| crystal | space group | theory | ΔH$_f$ [eV per atom] |
|---|---|---|---|
| TiGe$_2$O$_6$ | C2 | MACE-MPA-0+D3(BJ) (machine-learned potential) | -2.3 |